{"formula": "thorium monosulphide", "sg": "Fm-3m, #225", "xc": "rVV10", "remark": "without LO-TO splitting", "maximum zone-center phonon frequency (no LO-TO splitting) [cm⁻¹]": 268}